Calculated properties

[PBEsol+DMFT at 600 K with a fixed double counting] TmMn4Ge2 (P42/mnm), double counting: fixed, kelvin: 600 (remark: 4f levels left out): proportion of states on the magnetic ions at the poorer edge of the DMFT band gap, defined as 0 if the gap is absent or set by a broad band = 0.0 %
[PBEsol+DMFT at 600 K with a fixed double counting] Co9Ni7H4 (P-3m1): proportion of states on the magnetic ions at the poorer edge of the DMFT band gap, defined as 0 if the gap is absent or set by a broad band = 0.0 %
[PBEsol+DMFT at 600 K with a fixed double counting] Mn3Sb2As (Cmcm), double counting: fixed, kelvin: 600: proportion of states on the magnetic ions at the poorer edge of the DMFT band gap, defined as 0 if the gap is absent or set by a broad band = 0.0 %
[PBEsol+DMFT at 600 K] perovskite CaRhO3: proportion of states on the magnetic ions at the poorer edge of the DMFT band gap, defined as 0 if the gap is absent or set by a broad band = 0.0 %
[PBEsol+DMFT at 600 K with no U on the anions] Cu2MgO4 (Fd-3m), double counting: following, kelvin: 600: proportion of states on the magnetic ions at the poorer edge of the DMFT band gap, defined as 0 if the gap is absent or set by a broad band = 0.0 %
[PBEsol+DMFT at 600 K with a fixed double counting] TiFeAs (I4/mmm), double counting: fixed, kelvin: 600: proportion of states on the magnetic ions at the poorer edge of the DMFT band gap, defined as 0 if the gap is absent or set by a broad band = 0.0 %
[PBEsol+DMFT at 600 K] FeB3O6 (P63/m), double counting: following, kelvin: 600: proportion of states on the magnetic ions at the poorer edge of the DMFT band gap, defined as 0 if the gap is absent or set by a broad band = 51 %
[PBEsol+DMFT at 600 K with J = 0.6 eV] SrCoN (Cmcm), j: 0.6, double counting: following, kelvin: 600: proportion of states on the magnetic ions at the poorer edge of the DMFT band gap, defined as 0 if the gap is absent or set by a broad band = 0.0 %